Task: estimate the HSE12s result for monoclinic TiSn<sub>3</sub>SSe<sub>7</sub> (#6) (biaxially strained by -2.4% in the (001) plane).
Answer: calculated band gap 0.00 eV

Q: What does HSE give for Cd3ZnTe4 (R3m)?
A: The ΔE<sub>f</sub> is -0.58 eV per atom.

Task: estimate the GGA-PBEsol result for tetragonal BaZnGa<sub>2</sub>Al (#119).
Answer: ΔE<sub>f</sub> -0.40 eV per atom

Q: What does GGA-PBEsol give for monoclinic TaNbO<sub>5</sub> (#6)?
A: The mean atomic volume is 13.8 A^3/atom.

Q: What does r²SCAN give for rhombohedral Y<sub>3</sub>TaCo<sub>8</sub> (#160) (remark: doubtful)?
A: The mean atomic volume is 14.6 A^3/atom.

Task: estimate the GGA-PBEsol result for monoclinic Mg<sub>2</sub>Cd<sub>4</sub>Se<sub>2</sub>S<sub>3</sub>Te (#8) ([100], [010] shear strain component = +5.4%).
Answer: hole eff. mass (directional harmonic avg.) 0.360 m₀, strain-induced change in total energy 4.426 meV per atom and σ<sub>shear</sub> 0.982 GPa

Q: What does LDA give for As1 Cs1 P2 Zn4 (P4/mmm, #123)?
A: The ΔE<sub>f</sub> is -0.27 eV per atom.

Q: What does HSE give for trigonal BaIrSiO<sub>6</sub> (#149) ([0001], [11-20] shear strain component = +2.25%)?
A: The magnetic moment per atom is 0.33 μ_B/atom.